Computed values

ωB97M-V//ωB97X-D3(BJ) run on gas-phase dissociative ionization e⁻ + AlH(NMe2) → AlH + NMe2⁺ + 2 e⁻ (remark: not checked against measurements; a ground state's spin is unsure; the ion is taken intact, though it has a lower isomer) finished: thermodynamic threshold energy at 0 K = 11.12 eV
LC-ωPBE-D3(BJ)/SMD//B3LYP-D4 run on Si–N bond cleavage in the silicon nitride cluster model Si(NHSiH3)3-NH2 by HF with H3PO4 in aqueous solution, 3 further explicit waters, etchant at 1 mol/L, its parts already together, associative path (remark: this method missed its lab check) finished: Gibbs energy ΔG at 25 °C of the third intermediate (an adduct) referenced to infinitely separated reactants = -61.1 kJ mol⁻¹, free energy of the Si–O bond-breaking transition state TS4 relative to the isolated reactants at 25 °C = -17.1 kJ mol⁻¹, ΔG for forming the fourth intermediate, an adduct, from the isolated reactants at 25 °C = -57.0 kJ mol⁻¹, G(TS5) − G(separated reactants) for H transfer at 25 °C = -42.9 kJ mol⁻¹, Gibbs free energy of the fifth intermediate (adduct) relative to the separated reactants at 25 °C = -40.7 kJ mol⁻¹, ΔG(isolated reactants → TS6) at 25 °C with the Si-N bond breaking in TS6 = -16.3 kJ mol⁻¹
r2SCAN run on baddeleyite (ZrO2), complex of a Nb dopant on a Zr site and a C dopant on an O site, charge -1, at a 4-fold site of O, C1 symmetry, local vibrational mode: the only one, mainly a stretch of Nb-C finished: KE(defect C)/KE(mode) = 0.81, squared amplitude of the normalized mass-weighted eigenvector on a Nb atom 1.93 Å from the defect C = 0.03
binary-encounter-Bethe (BEB) theory on Hartree-Fock orbitals with an ωB97M-V threshold run on gaseous HfCp2F, name: bis(cyclopentadienyl)fluorohafnium (remark: not checked against measurements; Hartree-Fock's electronic state may differ from DFT's) finished: total electron impact ionisation cross-section at 50 eV = 24.8 Å², total electron impact ionisation cross-section at 70 eV = 26.3 Å², total electron impact ionisation cross-section at 100 eV = 25.7 Å², total electron impact ionisation cross-section at 200 eV = 20.6 Å², total electron impact ionisation cross-section at 500 eV = 12.2 Å², total electron impact ionisation cross-section at 1000 eV = 7.42 Å²
PBE0-D3(BJ) run on the gas-phase reaction SiCl3(NEtMe) → SiHCl3 + MeN=CHMe (remark: not checked against measurements) finished: single-step barrier height in enthalpy at 298 K = 273.5 kJ mol⁻¹, molar entropy of activation for one step at 298 K and 1 bar = -7 J/(mol K)
RPBE at r2SCAN's lattice run on sinoite (Si2N2O), complex of a F dopant on an O site and a F dopant on an O site, charge 0, C1 symmetry finished: mean bond length d_F–Si over 2 bonds of the defect F whose shortest bond to Si is the longer of the two = 1.811 angstrom, smallest bond length r(F–Si) at the defect centre = 1.783 angstrom
scalar-relativistic CCSD(T) run on isolated neutral Zn–In diatomic system, lowest electronic state found, relative to the separate atoms (remark: not checked against measurements) finished: E_int at R = 2.4 Å = 0.135 eV, E_int at R = 2.6 Å = -0.094 eV
LDA run on TiO2 (anatase, 16 f.u.) with 2 of the Ti sites occupied by Nd and 1 of the O sites vacant, lowest arrangement found, stress-free, space group P1, the ideal anatase cell's axes a ≤ b (remark: the same calculation in PBEsol on the r2SCAN+rVV10 structure missed its lab check) finished: optical dielectric constant ε_opt (E ∥ a) = 5.91, ion-clamped dielectric constant along b = 6.19, high-frequency dielectric constant along c = 5.56
r2SCAN with semicore states run on amorphous In-Ga-Zn oxide (In:Ga:Zn = 2:1:1), O atom (bonded to 4 In at 2.16 to 2.40 Å), defect-free, quenched sample 4 (remark: such values missed their lab check; a learned potential made the glass) finished: nuclear quadrupole coupling constant C_Q of ¹⁷O = -2.40 MHz
scalar-relativistic MP2 run on isolated neutral As–Cs diatomic system, lowest electronic state found, relative to the separate atoms (remark: not checked against measurements) finished: E_int at R = 0.7 Å = 885.2 eV, E_int at R = 0.8 Å = 537.4 eV, E_int at R = 0.9 Å = 334.8 eV, E_int at R = 1 Å = 217.3 eV, E_int at R = 1.1 Å = 145.7 eV, E_int at R = 1.2 Å = 99.52 eV
DD-PBE0 on HSE06 geometries run on monoclinic InGaZnO4 (space group P2/m), Tc dopant on a Ga site, Ga and Zn ordered in rows, charge +3, spin 1/2, about Cs symmetry, nucleus: Tc with 5 O at 1.76 to 2.11 Å, part of the defect and with the most spin (remark: transition-metal guests' couplings missed their lab check; the orbital term is left out, and may be large) finished: axial ⁹⁹Tc hyperfine coupling b (A∥ = a + 2b) = -127 MHz
LDA run on barium-doped Hf0.5Zr0.5O2 in the polar Pca2_1 phase, Ba on 6.25% of cation sites with compensating V_O on 3.12% of O sites, (001) film at -2% biaxial strain, one quasi-random Hf15Zr15Ba2O62 cell, single domain, axis 1 the long one and 3 along the polarization as counted from fluorite (remark: not checked against measurements) finished: elastic stiffness constant C44 = 89 GPa, elastic stiffness constant C55 = 91 GPa, elastic stiffness constant C66 = 122 GPa